anatase (titanium dioxide), Ni(Ti), charge -2, spin 1, about D2d symmetry, nucleus: Ni with 6 O at 2.01 to 2.09 Å, part of the defect and with the most spin
functional: DFT-HSE06
remark: not checked against measurements
quadrupole coupling eQVzz/h of ⁶¹Ni: 4.99 MHz
field-gradient asymmetry η: 0.00

ordered In0.5Ga0.5As, recoiling Ga atom, CuAu-ordered zinc blende, PKA bonded to 4 As, 144-atom supercell, 0 K, recoil along [-0.41 -1 -0.02], 41° from the nearest bond direction, impact parameter 1.3 Å to the As atom 4.7 Å ahead
functional: r2SCAN molecular dynamics
remark: not checked against measurements; the atoms were still rearranging at a trajectory's end; from the kinematics of one head-on collision with a free atom
minimum H ion energy to give the threshold recoil (for any lasting damage): 422 eV
minimum He ion energy to give the threshold recoil (for any lasting damage): 115 eV
minimum B ion energy to give the threshold recoil (for any lasting damage): 51.0 eV
minimum F ion energy to give the threshold recoil (for any lasting damage): 35.2 eV
minimum Ar ion energy to give the threshold recoil (for any lasting damage): 25.6 eV
minimum As ion energy to give the threshold recoil (for any lasting damage): 23.7 eV

a-InGaZnO (In:Ga:Zn = 2:1:3), O atom (neighbours Zn at 2.00 Å (which has 4 O), Zn at 2.02 Å (4 O), Zn at 2.07 Å (4 O), In at 2.12 Å (4 O); 2.32 Å from the defect) at an O vacancy (charge +2; the missing O was bonded to 2 In and 1 Zn; nearest metals Zn at 2.1 Å, In at 2.4 Å, In at 2.8 Å, Zn at 3.1 Å and Zn at 3.1 Å), 1 eV broadening applied, energy calibrant: measured ZnO peak
functional: LAK with a full core hole on r2SCAN geometries
remark: such values missed their lab check; a learned potential made the glass; includes a lasting rearrangement of the glass
onset of the O K-edge absorption (where the cross-section reaches 0.25 Mb): 531.80 eV
centroid of the O K-edge absorption (over 528 to 548 eV): 538.03 eV
peak energy of the O K-edge absorption (1st of 3 peaks): 535.1 eV
peak energy of the O K-edge absorption (2nd of 3 peaks): 537.2 eV
peak energy of the O K-edge absorption (3rd of 3 peaks): 542.9 eV

gaseous IrF2(NH2), name: amidodifluoroiridium
functional: binary-encounter-Bethe (BEB) theory on G0W0 levels//ωB97X-D3(BJ)
remark: not checked against measurements
peak total electron-impact ionization cross section: 11.6 Å²
electron energy at the peak of the ionization cross section: 88 eV

solid Sn(C10H20NO3)(OtBu) (C10H20NO3 has SMILES CC(C)([O-])CN(CC[O-])CC(C)(C)[O-]), P21/c phase, molecular solid, 8 formula units in each primitive cell
functional: r2SCAN-D4//rev-vdW-DF2
remark: the same calculation in rev-vdW-DF2 missed its lab check on differences between like compounds
static sublimation energy (no vibrations): 118.1 kJ/mol
sublimation enthalpy at 298 K (estimated as the static energy minus 2RT): 113.1 kJ/mol
D4 dispersion part of the static sublimation energy: 68.1 kJ/mol

Ge_Ti in a-Ru50Ti50, site average
functional: RPBE on r2SCAN geometries
remark: not checked against measurements; a learned potential made the glass; only 1 site gave a value; sites were chosen for an easy hop of the host's atom
binding energy to a neighbouring Ti vacancy (positive if they attract): 0.24 eV
barrier to hop into a neighbouring Ti vacancy: 0.84 eV

hydroxylated m-HfO2(-111) with 2.3 terminal and 2.3 bridging OH groups per nm², reaction O-H* + O-Hf(OtBu)3* → (O)2Hf(OtBu)2* + tBuOH (later ligand exchange; following O-H* + Hf(OtBu)4 → O-Hf(OtBu)3* + tBuOH; the grafted Hf is bonded to two O of the surface), surface cell area 1.31 nm²
functional: RPBE//r2SCAN+rVV10
remark: r2SCAN+rVV10 missed its lab check on barriers; a higher saddle may lie on the way; a lower path may exist; may be largely strain; the saddle may be that of another motion
activation barrier: 1.21 eV
reverse barrier (from the adsorbed products): 0.09 eV

product-side complex on the gas-phase ligand-exchange pathway from NbH2Cl3 + AlH3 to NbH3Cl2 + AlH2Cl, singlet spin state
functional: ωB97X-D3(BJ)
Al-Cl distance (bond that the reaction forms): 2.16 Å
Al-Cl Mayer bond order (bond that the reaction forms): 0.95